First-principles data

- orthorhombic cadmium telluride in No. 61, (001)-oriented surface, slab thickness = 8.0 Å: HSE06 ionization energy 5.9 eV [experimental value: CdTe (F-43m): ionisation energy = 5.7 eV]
- trigonal Mg₃Y₂Au₄ in No. 164, (11-20)-oriented surface, slab thickness = 9.5 Å: r²SCAN surface energy γ 1.1 J/m²